Calculated properties

Ag2Ga4As2Se3S (C2) / WC (remark: doubtful: it includes the strain energy of another functional's geometry) / energy of mixing ΔE_mix (reference states: AgGa2AsSe2 and AgGa2AsS2, both in space group I-4m2): -0.728 meV/atom